Calculated properties

r²SCAN predicts that zinc-blende SiC (3C, F-43m) with 3.12% As substitution on the Si sublattice (1.5×10²¹ dopants/cm³) (periodic array of neutral dopants, at the undoped r2SCAN lattice, no spin-orbit coupling) (remark: the same calculation in HSE06 missed its lab check) has a computed ΔEg (undoped host, same electron density, jellium background) of -0.013 eV, an optical mass m_opt with the donors replaced by host atoms and jellium at the same free-electron count of 0.371 m₀ and an unscreened plasma frequency of the undoped host with the same number of electrons in a jellium background of 2.37 eV. r²SCAN predicts that niobium-doped R3m InGaZnO4 with a dopant concentration of 1.4×10²¹ cm⁻³ (11.1% of the zinc sites) (crystal with Ga and Zn in separate layers, periodic array of neutral dopants, at the undoped r2SCAN lattice, no spin-orbit coupling) (remark: the same calculation in HSE06 missed its lab check) has a computed ΔEg (undoped host, same electron density, jellium background) of -0.002 eV, an increase in the optical gap ΔEg,opt (undoped host, equal electron density in jellium) of 1.354 eV, an optical mass m_opt with the donors replaced by host atoms and jellium at the same free-electron count of 0.465 m₀ and an unscreened plasma frequency of the undoped host with the same number of electrons in a jellium background of 2.01 eV. HSE06 on r2SCAN geometries predicts that β-Ga2O3 (C2/m) with 2.78% F occupancy of the O sublattice (N_F = 1.6×10²¹ cm⁻³) (periodic array of neutral dopants, site beside 3 Ga (1 of them tetrahedral), at the undoped r2SCAN lattice, site symmetry m, no spin-orbit coupling) (remark: this method missed its lab check; another form is close in energy, and other methods may prefer it) has a computed ΔEg (undoped host, same electron density, jellium background) of -0.168 eV, an increase in the optical gap ΔEg,opt (undoped host, equal electron density in jellium) of 1.290 eV, an optical mass m_opt with the donors replaced by host atoms and jellium at the same free-electron count of 0.450 m₀ and an unscreened plasma frequency of the undoped host with the same number of electrons in a jellium background of 2.20 eV. TASK on r2SCAN geometries predicts that ZnO:Al (P6_3mc, N_Al = 8.8×10²⁰ cm⁻³, substitutional on 2.08% of the Zn sublattice) (periodic array of neutral dopants, at the undoped r2SCAN lattice, no spin-orbit coupling) (remark: the same calculation in HSE06 missed its lab check) has a computed ΔEg (undoped host, same electron density, jellium background) of -0.045 eV, an increase in the optical gap ΔEg,opt (undoped host, equal electron density in jellium) of 1.059 eV, an optical mass m_opt with the donors replaced by host atoms and jellium at the same free-electron count of 0.431 m₀ and an unscreened plasma frequency of the undoped host with the same number of electrons in a jellium background of 1.68 eV. HSE06 on r2SCAN geometries predicts that tungsten-doped R3m InGaZnO4 with a dopant concentration of 1.4×10²¹ cm⁻³ (11.1% of the zinc sites) (crystal with Ga and Zn in separate layers, periodic array of neutral dopants, at the undoped r2SCAN lattice, site symmetry m, no spin-orbit coupling) (remark: this method missed its lab check) has a computed ΔEg (undoped host, same electron density, jellium background) of -0.200 eV, an increase in the optical gap ΔEg,opt (undoped host, equal electron density in jellium) of 1.808 eV, an optical mass m_opt with the donors replaced by host atoms and jellium at the same free-electron count of 0.593 m₀ and an unscreened plasma frequency of the undoped host with the same number of electrons in a jellium background of 2.52 eV. HSE06 on r2SCAN geometries gives zinc-blende SiC (3C, F-43m) with 6.25% As substitution on the Si sublattice (3.0×10²¹ dopants/cm³) (periodic array of neutral dopants, at the undoped r2SCAN lattice, no spin-orbit coupling) (remark: this method missed its lab check) a computed ΔEg (undoped host, same electron density, jellium background) of -0.108 eV, an optical mass m_opt with the donors replaced by host atoms and jellium at the same free-electron count of 0.392 m₀ and an unscreened plasma frequency of the undoped host with the same number of electrons in a jellium background of 3.26 eV. HSE06 on r2SCAN geometries predicts that zinc-blende SiC (3C, F-43m) with 6.25% N substitution on the C sublattice (3.0×10²¹ dopants/cm³) (periodic array of neutral dopants, at the undoped r2SCAN lattice, no spin-orbit coupling) (remark: this method missed its lab check) has a computed ΔEg (undoped host, same electron density, jellium background) of -0.108 eV, an optical mass m_opt with the donors replaced by host atoms and jellium at the same free-electron count of 0.392 m₀ and an unscreened plasma frequency of the undoped host with the same number of electrons in a jellium background of 3.26 eV. r²SCAN predicts that In2O3 (Ia-3) doped on In sites at an atomic ratio Ge/(Ge + In) = 6.25% (1.9×10²¹ cm⁻³) (periodic array of neutral dopants, site beside 6 O, at the undoped r2SCAN lattice, site symmetry -3, no spin-orbit coupling) (remark: the same calculation in HSE06 missed its lab check; another form is close in energy, and other methods may prefer it) has a computed ΔEg (undoped host, same electron density, jellium background) of -0.041 eV, an increase in the optical gap ΔEg,opt (undoped host, equal electron density in jellium) of 1.685 eV, an optical mass m_opt with the donors replaced by host atoms and jellium at the same free-electron count of 0.462 m₀ and an unscreened plasma frequency of the undoped host with the same number of electrons in a jellium background of 2.39 eV. LAK on r2SCAN geometries predicts that heavily bismuth-doped 3C-SiC (F-43m) with 0.926% carbon-site substitution (4.5×10²⁰ cm⁻³) (periodic array of neutral dopants, at the undoped r2SCAN lattice, no spin-orbit coupling) (remark: the same calculation in HSE06 missed its lab check) has a computed ΔEg (undoped host, same electron density, jellium background) of -0.015 eV, an optical mass m_opt with the donors replaced by host atoms and jellium at the same free-electron count of 0.336 m₀ and an unscreened plasma frequency of the undoped host with the same number of electrons in a jellium background of 1.36 eV. LAK on r2SCAN geometries gives SnO2 (P42/mnm) with W on 3.12% of the Sn sites (8.6×10²⁰ cm⁻³) (periodic array of neutral dopants, at the undoped r2SCAN lattice, no spin-orbit coupling) (remark: the same calculation in HSE06 missed its lab check) a computed ΔEg (undoped host, same electron density, jellium background) of -0.001 eV, an increase in the optical gap ΔEg,opt (undoped host, equal electron density in jellium) of 1.239 eV, an optical mass m_opt with the donors replaced by host atoms and jellium at the same free-electron count of 0.381 m₀ and an unscreened plasma frequency of the undoped host with the same number of electrons in a jellium background of 1.77 eV. LAK on r2SCAN+rVV10 geometries gives WS2 (2H polytype, P63/mmc) containing 7.7×10²⁰ N atoms per cm³ on 2.08% of its S lattice sites (bulk layered crystal, periodic array of neutral dopants, at the undoped r2SCAN+rVV10 lattice, no spin-orbit coupling) (remark: the same calculation in HSE06 missed its lab check) a computed host band gap change from the same number of free holes alone (jellium countercharge, no dopant atoms) of 0.003 eV, a hole effective mass from the plasma frequency (undoped host in jellium, same p) of 0.777 m₀ and an unscreened plasma energy of the pristine host with as many holes and a uniform compensating background charge of 1.17 eV. r²SCAN predicts that B-doped Si (Fd-3m, 2.3×10²⁰ cm⁻³, 0.463 at.% substitutional B) (periodic array of neutral dopants, at the undoped r2SCAN lattice, no spin-orbit coupling) (remark: the same calculation in HSE06 missed its lab check) has a computed host band gap change from the same number of free holes alone (jellium countercharge, no dopant atoms) of 0.005 eV, a hole effective mass from the plasma frequency (undoped host in jellium, same p) of 0.333 m₀ and an unscreened plasma energy of the pristine host with as many holes and a uniform compensating background charge of 0.975 eV.